DFT results

| Formula | Case | Method | Remark | Result |
|---|---|---|---|---|
| amorphous Ga-Zn oxide (Ga:Zn = 1:2) | H atom (of a hydroxyl; nearest O at 0.973 and 1.97 Å; its O has Zn at 1.88 Å (which has 4 O), Zn at 1.90 Å (3 O)) at interstitial H (charge -1; as a hydroxyl; nearest metals Zn at 2.4 Å, Zn at 2.4 Å, Ga at 2.5 Å, Zn at 2.9 Å and Zn at 3.1 Å) | r2SCAN | such values missed their lab check, which had only other elements; a learned potential made the glass; metals trap two of the electrons, and in HSE06 such forms are almost never as stable as charge +1; includes a lasting rearrangement of the glass | quadrupolar coupling C_Q(²H) 0.266 MHz; quadrupolar asymmetry parameter η_Q 0.05 |
| α-quartz SiO2(0001) (9.7 geminal silanols per nm²) with 6.3 OH per nm² replaced by F | one impact of a neutral 50 eV Ar atom, incident along the normal, aimed at a point 0.1 Å from the highest Si atom, on a line that passes 1.10 Å from F 0.1 Å above the top and 1.50 Å from O 0.4 Å below the top, slab at 0 K | r2SCAN molecular dynamics | not checked against measurements; one trajectory, not a mean | KE of reflected Ar 1.28 eV; fraction of incident energy retained by the reflected Ar 2.6 %; angle of reflection θ_r of Ar relative to the normal 22 degrees; lab-frame scattering angle of reflected Ar w.r.t. its incident direction 158 degrees |